Computed values

WMoAgAl5 [P4/mmm], +2.4% biaxial strain in the (100) plane by DFT-LDA → DOS within ~0.2 eV of EF 0.218 states/eV per atom, E_strain 11.50 meV per atom, mean in-plane stress (negative in compression) 4.942 GPa
NbWS4 [Cm], +2% biaxial strain in the (100) plane by DFT-LDA → DOS within ~0.2 eV of EF 0.426 states/eV per atom